With PBEsol on HSE06 geometries, we obtain for the vacancy–H complex (V_Ga–H_i) in zinc-blende gallium phosphide (charge 0, spin 1, about C3v symmetry, nucleus: P with 1 H at 1.41 Å and 3 Ga at 2.36 Å, 3.94 Å from the atom with the most spin) (remark: the isotropic part lacks core polarization; in a test radical the isotropic part was over 25% off the all-electron value) a ³¹P isotropic hyperfine interaction a_iso of -4.59 MHz and a ³¹P dipolar HFC A_dip (A∥ = A_iso + 2A_dip) of -1.28 MHz.
Calculations on N on O's site next to P on Si's site in HfSiO4 in I41/amd (charge +1, spin 1/2, about Cs symmetry, nucleus: P with 3 O at 1.54 Å and 1 N at 1.63 Å, part of the defect, 1.63 Å from the atom with the most spin) with r2SCAN on HSE06 geometries (remark: the isotropic part lacks core polarization) yield a ³¹P isotropic hyperfine interaction a_iso of -84.0 MHz and a ³¹P dipolar HFC A_dip (A∥ = A_iso + 2A_dip) of -2.09 MHz.
Calculations on the S–vacancy complex (S_P–V_In) in zinc-blende indium phosphide (charge 0, spin 1, about Cs symmetry, nucleus: P with 4 In at 2.56 to 2.57 Å, 4.07 Å from the atom with the most spin, mean of 2 alike) with PBEsol on HSE06 geometries (remark: the ground state is unsure; the isotropic part lacks core polarization; in a test radical the isotropic part was over 25% off the all-electron value) yield a ³¹P isotropic hyperfine interaction a_iso of 15.3 MHz and a ³¹P dipolar HFC A_dip (A∥ = A_iso + 2A_dip) of 8.50 MHz.
With DD-PBE0 on HSE06 geometries, we obtain for the Cl–P complex (Cl_C–P_Si) in 4H-silicon carbide (4H polytype, charge -1, spin 1/2, on the hexagonal site of C and the quasi-cubic site of Si, about C1 symmetry, nucleus: P with 3 C at 1.80 to 1.81 Å and 3 Si at 2.47 to 2.48 Å, part of the defect, 4.19 Å from the atom with the most spin) (remark: rough, as it's sensitive to the k-mesh; the isotropic part lacks core polarization) a ³¹P isotropic hyperfine interaction a_iso of 1.48 MHz and a ³¹P dipolar HFC A_dip (A∥ = A_iso + 2A_dip) of 1.87 MHz.